Q: What does r2SCAN+U+rVV10 give for CsCd2VCl8 (P-1)?
A: The [1−10]-direction electron mass is 2.4 mₑ and the m_e* (8° from [001]) is 27 mₑ.

Q: What does DFT-r2SCAN give for orthorhombic CoSiZr (Pnma)?
A: The d_NN(Co–Si) is 2.33 Å and the d_NN(Zr–Co) is 2.75 Å.

Q: What does DFT-r2SCAN give for monoclinic B₂BiLiO₅ (C2/c)?
A: The formation energy per atom is -2.19 eV per atom.

Q: What does DFT-r2SCAN give for trigonal CN₃Sn₄Zr₈ (P-3m1)?
A: The Drude plasma frequency is 4.91 eV, the Fermi-surface rms average of v_F is 6.59 ×10⁵ m/s, the ρ_0λ product is 14.3 ×10⁻¹⁶ Ω m², the lowest free-carrier plasma energy is 2.31 eV, the ω_p,max is 5.78 eV and the product of resistivity and electron mean free path along the most favourable axis is 10.5 ×10⁻¹⁶ Ω m².

Task: estimate the r2SCAN+U result for monoclinic B₆Fe₄O₁₂S (Cm).
Answer: 3p-projected electron count per S site in the occupied bands 5.1 and normalized first moment of the occupied S 3p projected density of states about the VBM -3.17 eV

Task: estimate the DFT-r2SCAN result for hexagonal MgNi₆Sn (P-6m2).
Answer: formation energy per atom -0.08 eV per atom

Q: What does DFT-r2SCAN give for MgMnSe2 (P4/mmm)?
A: The d_NN(Mg–Se) is 2.72 Å and the d_NN(Mn–Se) is 2.72 Å.

Q: What does DFT-r2SCAN give for orthorhombic Cu₃NbS₂Te₂ (Cmm2)?
A: The V_zz at the S nucleus is -4.80 ×10²¹ V/m², the η_Q(S) is 0.08, the magnitude of e²qQ/h at the S site is 8.06 MHz and the highest nuclear quadrupole resonance frequency of sulfur is 4.03 MHz.

Q: What does DFT-r2SCAN give for Ca2MgRh2In3 (Cm)?
A: The V_zz at the Mg nucleus is 1.19 ×10²¹ V/m², the η_Q(Mg) is 0.48, the magnitude of e²qQ/h at the Mg site is 5.73 MHz and the highest nuclear quadrupole resonance frequency of magnesium is 1.65 MHz.

Task: estimate the DFT-r2SCAN result for trigonal InNb₃V₈ (P3m1).
Answer: Drude plasma frequency 2.43 eV, Fermi-surface rms average of v_F 1.89 ×10⁵ m/s, ρ_0λ product 17.2 ×10⁻¹⁶ Ω m², lowest free-carrier plasma energy 1.66 eV, ω_p,max 2.74 eV and product of resistivity and electron mean free path along the most favourable axis 14.0 ×10⁻¹⁶ Ω m²

Q: What does DFT-r2SCAN give for hexagonal AsCdHSr (P6₃mc)?
A: The splitting of the top two valence bands is 0.00 eV.

Q: What does r2SCAN shifted to the HSE06 gap give for tetragonal Bi₂BrO₄Pr (P4/mmm)?
A: The ordinary refractive index at 589 nm is 2.43 and the refractive index along the c axis at 589 nm is 2.29.